Calculated properties

| compound | symmetry | system | functional | result |
|---|---|---|---|---|
| Sb2FeGaO6 | R3 | -3% biaxial strain in the (0001) plane | PET-OMat-S (machine-learned potential) | energy relative to the unstrained cell 18.86 meV/atom; mean in-plane stress, positive in tension -8.041 GPa |
| In2FBr | P4/mmm | - | PET-MAD-S 1.6 (machine-learned potential) | volume 29.9 Å³ per atom |